According to r2SCAN+U, CaCuO2 [P21/m] has an occupation n_3d per Cu atom of 9.2, a barycentre of the filled part of the Cu 3d band referenced to the valence band edge Ev of -3.37 eV, an occupation n_2p per O atom of 5.3 and a barycentre of the filled part of the O 2p band referenced to the valence band edge Ev of -1.96 eV.